DFT results

AgZnFeF6 [P-31c, no. 163] by r2SCAN+U -> vibrational Helmholtz free energy at 50 K 46 meV per atom, vibrational Helmholtz free energy at 100 K 42 meV per atom, vibrational Helmholtz free energy at 200 K 27 meV per atom, vibrational Helmholtz free energy at 298 K 2 meV per atom, vibrational Helmholtz free energy at 600 K -113 meV per atom, vibrational Helmholtz free energy at 1000 K -323 meV per atom